DFT results

ScTi2N3 (No. 71) by DFT (PBEsol) -> longitudinal speed of sound in a polycrystal 10.08 km/s, transverse speed of sound in a polycrystal 6.076 km/s, elastic Debye temperature 934.4 K
B2 MnPd (Pm-3m), -2% biaxial strain in the (110) plane by PBEsol+SOC (remark: not the ground state) -> magnetic moment 2.20 μB/atom
Zr3MoSi2Ge2 (Pmm2) by PET-OMAD-S (machine-learned potential) -> formation energy -0.49 eV/atom
BeZn2Te3 (No. 36) by DFT (r2SCAN) -> lowest optical phonon at the zone centre (negative if imaginary) 49.46 cm⁻¹